Calculated properties

[r2SCAN-D4//ωB97X-D3(BJ)] gas-phase dissociative ionization e⁻ + InMe2(PH3) → InMe2⁺ + PH3 + 2 e⁻ (remark: not checked against measurements): thermochemical threshold E_th(0 K) = 6.18 eV
[ωB97M-V//ωB97X-D3(BJ)] Cl⁻ + MoCl2I⁺ ion-pair channel of gas-phase MoCl3I under electron impact (remark: not checked against measurements): thermochemical threshold E_th(0 K) = 8.60 eV